Calculated properties

Sc-Nb-Zn compound Sc$_2$NbZn [P4/mmm], neutral Nb-on-Sc antisite, 32-atom cell | HSE06 hybrid DFT | near-Fermi-level density of states (DOS, window half-width ≈ 0.4 eV): 0.642 states/eV per atom
Sr-In compound SrIn$_8$ [I4/mmm], (100) surface plane, 4.9 Å film | HSE06 hybrid DFT (remark: doubtful: it includes the strain energy of another functional's geometry) | surface energy γ: 0.51 J m⁻²
barium zinc aluminum silicide (BaZnAlSi$_2$) [I$\bar{4}$m2] | r2SCAN+SOC | calculated band gap E$_g$: 0.00 eV
calcium germanide (Ca$_5$Ge$_3$) [I4/mcm], Al incorporated on the Ge sublattice (9-fold site), 1 in 12 | TM | near-Fermi-level density of states (DOS, window half-width ≈ 0.4 eV): 0.479 states/eV per atom
titanium tantalum aluminum carbide (TiTaAlC) [P$\bar{6}$m2], S incorporated on the C sublattice, 1 in 8 | rMS-RPBEl | near-Fermi-level density of states (DOS, window half-width ≈ 0.4 eV): 0.375 states/eV per atom
gold niobium sulfide (AuNbS$_3$) [Cmcm], neutral Au monovacancy, 30-atom cell, from the pure elements | PET-MAD-S 1.6 (machine-learned potential) | E$_{form}$: 0.05 eV
B1 NpTe(110) surface, 10.8 Å film | DFT (PBEsol) (remark: doubtful) | near-Fermi-level density of states (DOS, window half-width ≈ 0.2 eV): 4.237 states/eV per atom | spin polarization ratio near the Fermi energy: 93.60 %
titanium tin carbide (Ti$_3$SnC) [P4/mbm], (100) surface plane, 5.9 Å film | r2SCAN meta-GGA | near-Fermi-level density of states (DOS, window half-width ≈ 0.2 eV): 1.185 states/eV per atom